| compound | space group | theory | calculated Eg (direct) [eV] |
|---|---|---|---|
| ScGa2B3N6 | No. 189 | SCAN | 1.595 |